DFT results

Q: What does r2SCAN give for Pr2ZrIr in P4/nmm, #129?
A: The volume is 28 Å3/atom.

Q: What does r2SCAN give for WGe in P4/nmm, #129?
A: The bulk modulus is 215 GPa.

Q: What does r2SCAN give for HfPt3 in P63/mmc, #194?
A: The volumetric mass density is 19.77 g/cm3, the decomposition energy ΔEd (compound minus competing phases) is 31 meV per atom, the cohesion energy is 6.98 eV/atom and the total DOS at the Fermi energy is 0.15 per eV per atom.

Task: estimate the HSE06 result for carbon dioxide (CO2) in I-42d, #122.
Answer: theoretical Eg (direct) 10.27 eV

Q: What does r2SCAN give for NaBeAsO4 in I-4, #82?
A: The formation energy from the elements is -2.1 eV/atom.

Q: What does r2SCAN+rVV10 give for Ir2Te3Se3 in Fdd2, #43?
A: The formation energy from the elements is -0.3 eV/atom.

Q: What does r2SCAN give for TlScInO2 in R-3m, #166?
A: The net magnetization is 0.0 μB/atom.

Task: estimate the r2SCAN result for CaF2-type cobalt disilicide.
Answer: root-mean-square band velocity at EF 7.98 10⁵ m/s

Q: What does r2SCAN0 give for Ba24HgHf5O36 in P-1?
A: The decomposition energy ΔEd (compound minus competing phases) is 79 meV per atom.

Task: estimate the r2SCAN+rVV10 result for Sb7Te in R-3m, #166.
Answer: volume 32 Å3/atom

Task: estimate the r2SCAN result for RhTi3V4S14 in P3.
Answer: volume 18 Å3/atom

Q: What does r2SCAN give for BeTiN2 in Pna21, #33?
A: The volumetric mass density is 3.66 g/cm3, the decomposition energy ΔEd (compound minus competing phases) is 94 meV per atom and the cohesion energy is 5.92 eV/atom.